{"compound": "CdTe", "space_group": "F-43m", "system": "Mo migration by the interstitial mechanism, zinc-blende, charge +1, unpaired electrons: 5", "method": "DFT-HSE06", "migration barrier (in all three dimensions) [eV]": 0.24}
{"compound": "BaYCuSe3", "space_group": "Cmcm", "system": "Ba vacancy, in the growth that favours it most", "method": "r2SCAN+rVV10 with HSE06 band edges", "remark": "further charges may be stable", "formation energy with Fermi level at valence band top (charge -1) [eV]": 1.55, "formation energy with Fermi level at valence band top (charge -2) [eV]": 1.88}
{"compound": "Cd5TeS4", "space_group": "I-4m2", "system": "(001) surface, ending in half a plane of Cd over Te, from the bulk band edges", "method": "DFT-HSE06", "electron affinity [eV]": 4.02}
{"compound": "Sr₂Pd", "space_group": "Pnma", "system": "neutral missing Pd atom, in the palladium-rich limit", "method": "DFT-r2SCAN", "formation energy [eV]": 1.67}
{"compound": "Ga2SbP", "space_group": "I-42d", "system": "(001) surface, ending in half a plane of Ga over SbP, from the bulk band edges", "method": "DFT-HSE06", "electron affinity [eV]": 3.22}
{"compound": "Ba₂MgBiSb", "space_group": "Cmc2₁", "system": "K replacing Ba, Wyckoff position 4a (0, 0.2, 0.32)", "method": "DFT-HSE06", "transition level above valence band (0/-1) [eV]": 0.02, "transition level below conduction band (0/-1) [eV]": 1.17}
{"compound": "B2 TiRu", "system": "Ru and Ti on each other's sites, charge: 0", "method": "DFT-r2SCAN", "energy to exchange two nearby atoms [eV]": 3.73}
{"compound": "Ru₂AlSn(100) slab", "space_group": "Fm-3m", "system": "top layer AlSn, then 2 Ru", "method": "DFT-r2SCAN", "work function [eV]": 4.43}
{"compound": "Sr₂Cu₂O₅(010) slab", "space_group": "Pbam", "system": "top layer O, then Sr", "method": "DFT-r2SCAN", "work function [eV]": 5.71}
{"compound": "ScV₃O₉(100) slab", "space_group": "C2/c", "system": "top layer half a layer of Sc, then O, from the bulk band edges", "method": "DFT-r2SCAN", "electron affinity [eV]": 5.34}
{"compound": "ZnRhF₅", "space_group": "C2/c", "system": "missing Zn atom", "method": "r2SCAN with HSE06 band edges", "remark": "further charges may be stable", "transition level above valence band (-1/-2) [eV]": 1.97, "transition level below conduction band (-1/-2) [eV]": 1.26}
{"compound": "Ba₃NiNb₂O₉(01-12) slab", "space_group": "P-3m1", "system": "top layer half a layer of O, then Ba", "method": "r2SCAN+U", "moment within spheres of topmost atoms (Ni) [μB]": 1.68}
{"compound": "Ba₅Mg₂(110) slab", "space_group": "Ibam", "system": "top layer Ba, then Mg", "method": "DFT-r2SCAN", "surface energy [J/m2]": 0.36}
{"compound": "YZn12", "space_group": "I4/mmm", "system": "(101) surface, ending in Zn over 4 Zn", "method": "DFT-r2SCAN", "work function [eV]": 4.43}
{"compound": "NiCu", "space_group": "P6₃/mmc", "system": "neutral missing Cu atom, in the copper-rich limit", "method": "DFT-r2SCAN", "unrelaxed formation energy [eV]": 1.41, "change of net moment [μB]": 0.0}
{"compound": "Sr₂P₂S₆", "space_group": "P2₁/c", "system": "Cl replacing S, atomic position 4e: 0.36, 0.5, 0.26", "method": "r2SCAN with HSE06 band edges", "remark": "further charges may be stable", "emission width at 300 K (hole capture at charge -1) [eV]": 0.53}